| crystal | symmetry | method | result | observed |
|---|---|---|---|---|
| ScCN₂H(CN₂) | Cm | DFT-r2SCAN | density ρ 2.15 g cm⁻³; formation energy ΔEcp relative to the most competing phases 106 meV per atom; atomisation energy per atom 5.64 eV/atom | - |
| HfBeZn | P-6m2 | DFT-r2SCAN | density ρ 9.47 g cm⁻³; formation energy ΔEcp relative to the most competing phases 54 meV per atom; atomisation energy per atom 4.10 eV/atom; density of states at the Fermi level 0.49 per eV per atom | - |
| K₂NaBi | Fm3̄m | r²SCAN+rVV10 | density ρ 3.48 g cm⁻³; formation energy ΔEcp relative to the most competing phases 131 meV per atom; atomisation energy per atom 1.78 eV/atom | - |
| CaV₂O₆ | C2/m | r²SCAN+rVV10 | density ρ 3.27 g cm⁻³; atomisation energy per atom 6.08 eV/atom | - |
| CaZn4Ga2Ge2 | P4/mmm | DFT-r2SCAN | density ρ 6.08 g cm⁻³; formation energy ΔEcp relative to the most competing phases 137 meV per atom; atomisation energy per atom 2.50 eV/atom; density of states at the Fermi level 0.30 per eV per atom | - |
| Na2Si2O5 | Cc | r²SCAN+rVV10 | density ρ 2.51 g cm⁻³; formation energy ΔEcp relative to the most competing phases 12 meV per atom; atomisation energy per atom 5.65 eV/atom | Na2Si2O5 (phase not stated): density = 2.496 g/cm³ |
| Na₅Pt₆Ge₆ | Im3̄m | DFT-r2SCAN | density ρ 8.88 g cm⁻³; formation energy ΔEcp relative to the most competing phases 99 meV per atom; atomisation energy per atom 4.13 eV/atom; density of states at the Fermi level 0.40 per eV per atom | - |
| Be3PdS4 | P42/mmc | DFT-r2SCAN | density ρ 3.51 g cm⁻³; formation energy ΔEcp relative to the most competing phases 17 meV per atom; atomisation energy per atom 4.43 eV/atom | - |
| Li₄BrCl₃ | Pm3̄m | DFT-r2SCAN | density ρ 2.51 g cm⁻³; formation energy ΔEcp relative to the most competing phases 14 meV per atom; atomisation energy per atom 3.42 eV/atom | - |
| α-LiNH2 | I-4 | r²SCAN+rVV10 | density ρ 1.24 g cm⁻³; formation energy ΔEcp relative to the most competing phases -80 meV per atom; atomisation energy per atom 3.36 eV/atom | density = 1.178 g/cm³ (290.65 K) |
| Li₂NiPb | F4̄3m | DFT-r2SCAN | density ρ 7.61 g cm⁻³; formation energy ΔEcp relative to the most competing phases 85 meV per atom; atomisation energy per atom 2.85 eV/atom; density of states at the Fermi level 0.43 per eV per atom | - |
| Cu2H | P-3m1 | vdW-DF3-opt2 | density ρ 8.18 g cm⁻³; formation energy ΔEcp relative to the most competing phases 123 meV per atom; density of states at the Fermi level 0.16 per eV per atom | - |